Calculated properties

C38-type MnAlGe, +0.5% uniaxial strain along [100] by TASK => net magnetic moment μ 0.99 Bohr magnetons per atom [lab value: unstrained MnAlGe (Cu2Sb type, P4/nmm): saturation moment per atom = 0.567 μB (spontaneous moment)]
Fe2Ru9Pd [P4/mmm] by PET-OMat-S (machine-learned potential) => elastic tensor component C44 199.4 GPa, Voigt-Reuss-Hill Poisson ratio ν_VRH 0.226, polycrystalline longitudinal sound velocity 6.173 km/s, transverse sound velocity vt of the polycrystalline aggregate 3.674 km/s, Debye temperature derived from elastic moduli 509.6 K
Cu₂CdSiSe₃Te [Cm], at 0.5 GPa by DFT-HSE06 => V/N 23.9 Å3/atom
BaSrSbCl [R3m] by SevenNet-0 (machine-learned potential) => isotropic shear modulus μ (Hill approximation) 14.88 GPa, isotropic Young's modulus in the Voigt–Reuss–Hill (VRH) scheme 39.46 GPa, elastic tensor component C11 43.65 GPa, elastic tensor component C12 26.94 GPa, elastic tensor component C13 34.36 GPa, elastic tensor component C33 83.38 GPa
TiSe2 [Pnma] by PET-MAD-S 1.6 (machine-learned potential) (remark: doubtful: it includes the strain energy of another functional's geometry) => total energy with respect to the R3̄m structure 73.05 meV per atom
CaPtPdGe2 [I-4m2] by DFT-HSE06 => lowest zone-center optical phonon frequency (negative if imaginary) 57.78 1/cm
Mn2Rh3P [P-3m1] by vdW-DF-C09 => DOS near EF (about ±0.2 eV) 0.748 states/eV per atom, electron spin polarization in an energy window around EF -17.92 %, maximum site-projected spin moment 3.612 μB
sodium scandium titanium selenide Na₂ScTiSe₄ [P2/m] by DFT-PBEsol => electron spin polarization in an energy window around EF 75.08 %, maximum site-projected spin moment 0.723 μB